According to r²SCAN, ScRh2NiB (P4/mmm) has a lowest zone-centre optic mode frequency (negative when imaginary) of 102.8 cm-1.

According to r²SCAN, HfAu₄ (I4/m) (ε_[001] = +0.5%, uniaxial) has a lowest zone-centre optic mode frequency (negative when imaginary) of 71.47 cm-1.